Computed values

formula; space group; functional; result
La3Pd4Zn4; C2/m; r2SCAN meta-GGA; "minimum palladium–zinc bond distance d_min 2.51 Å; minimum lanthanum–palladium bond distance d_min 3.12 Å"
RbRaBi; P6_3/mmc; r²SCAN+rVV10; "minimum radium–bismuth bond distance d_min 3.63 Å; closest Rb–Rb contact distance 3.86 Å"
KIn2CrCl6; P2_1/c; r²SCAN+U+rVV10; "minimum chromium–chlorine bond distance d_min 2.36 Å; minimum indium–chlorine bond distance d_min 3.02 Å; minimum potassium–chlorine bond distance d_min 3.03 Å"
CaAgPdF6; C2/c; r2SCAN meta-GGA; "minimum palladium–fluorine bond distance d_min 1.98 Å; minimum calcium–fluorine bond distance d_min 2.22 Å; minimum silver–fluorine bond distance d_min 2.28 Å"
C19H13Cl2NO2S; P-1; r²SCAN+rVV10; "minimum carbon–hydrogen bond distance d_min 1.08 Å; minimum carbon–oxygen bond distance d_min 1.20 Å; minimum carbon–nitrogen bond distance d_min 1.38 Å; closest C–C contact distance 1.39 Å; minimum carbon–chlorine bond distance d_min 1.74 Å; minimum carbon–sulfur bond distance d_min 1.76 Å"
FeCo14Ni; Amm2; r2SCAN meta-GGA; "closest Co–Co contact distance 2.43 Å; minimum cobalt–nickel bond distance d_min 2.44 Å; minimum iron–cobalt bond distance d_min 2.48 Å"
Sc4ZnC2S; P-6m2; r2SCAN meta-GGA; "minimum scandium–carbon bond distance d_min 2.30 Å; minimum scandium–sulfur bond distance d_min 2.64 Å; minimum scandium–zinc bond distance d_min 3.02 Å"
C14H10Cl2Cu2N4; P2_1/c; r²SCAN+rVV10; "minimum carbon–hydrogen bond distance d_min 1.08 Å; minimum carbon–nitrogen bond distance d_min 1.33 Å; closest C–C contact distance 1.38 Å; minimum copper–nitrogen bond distance d_min 1.93 Å; minimum copper–chlorine bond distance d_min 2.29 Å"
CeTh5S6; C2/m; r2SCAN meta-GGA; "minimum cerium–sulfur bond distance d_min 2.86 Å; minimum thorium–sulfur bond distance d_min 2.86 Å"
Ni2PtIn; I4/mmm; r2SCAN meta-GGA; "minimum nickel–indium bond distance d_min 2.65 Å; minimum nickel–platinum bond distance d_min 2.65 Å"
Ba3Sr2Ca2; C2/m; r2SCAN meta-GGA; "minimum strontium–calcium bond distance d_min 4.01 Å; minimum barium–calcium bond distance d_min 4.19 Å"
Ra3SeS2; P-3m1; r²SCAN+rVV10; "minimum radium–sulfur bond distance d_min 3.30 Å; minimum radium–selenium bond distance d_min 3.38 Å"
YSc2Ni; Cmcm; r2SCAN meta-GGA; "minimum scandium–nickel bond distance d_min 2.60 Å; minimum yttrium–nickel bond distance d_min 2.81 Å"
Cs6GaBi3; P2_1/m; r²SCAN+rVV10; "minimum gallium–bismuth bond distance d_min 2.68 Å; minimum cesium–bismuth bond distance d_min 3.81 Å; closest Cs–Cs contact distance 3.82 Å; minimum cesium–gallium bond distance d_min 3.91 Å"
C10H10AgF6N4PS; P2_12_12; r²SCAN+rVV10; "minimum carbon–hydrogen bond distance d_min 1.08 Å; minimum carbon–nitrogen bond distance d_min 1.33 Å; minimum phosphorus–fluorine bond distance d_min 1.61 Å; minimum carbon–sulfur bond distance d_min 1.82 Å; minimum silver–nitrogen bond distance d_min 2.30 Å"
Ca2YSbO6; Pc; r2SCAN meta-GGA; "minimum antimony–oxygen bond distance d_min 1.97 Å; minimum calcium–oxygen bond distance d_min 2.24 Å; minimum yttrium–oxygen bond distance d_min 2.24 Å"
RbTlMgF6; Imma; r2SCAN meta-GGA; "minimum magnesium–fluorine bond distance d_min 1.89 Å; minimum thallium–fluorine bond distance d_min 2.15 Å; minimum rubidium–fluorine bond distance d_min 2.92 Å"
ScTiNi4; F-43m; r2SCAN meta-GGA; "closest Ni–Ni contact distance 2.38 Å; minimum scandium–nickel bond distance d_min 2.80 Å; minimum titanium–nickel bond distance d_min 2.80 Å"
Ca2MgAg4Ga3; P-4m2; r2SCAN meta-GGA; "minimum silver–gallium bond distance d_min 2.54 Å; minimum magnesium–silver bond distance d_min 2.71 Å; minimum calcium–gallium bond distance d_min 3.25 Å"
Pd3Te2Se2; C2/m; r2SCAN meta-GGA; "minimum palladium–selenium bond distance d_min 2.50 Å; minimum palladium–tellurium bond distance d_min 2.67 Å"
Nb5Ru6Pd; Immm; r2SCAN meta-GGA; "minimum niobium–ruthenium bond distance d_min 2.63 Å; minimum niobium–palladium bond distance d_min 2.83 Å"
Li2IrSi3; P6_3/mmc; r2SCAN meta-GGA; "closest Si–Si contact distance 2.43 Å; minimum iridium–silicon bond distance d_min 2.46 Å; minimum lithium–silicon bond distance d_min 2.80 Å"
Ga(NO2)(NO3)4; I-4; r²SCAN+rVV10; "minimum nitrogen–oxygen bond distance d_min 1.12 Å; minimum gallium–oxygen bond distance d_min 1.88 Å"
Ti3Pd4In; Pmma; r2SCAN meta-GGA; "minimum titanium–palladium bond distance d_min 2.71 Å; minimum palladium–indium bond distance d_min 2.81 Å"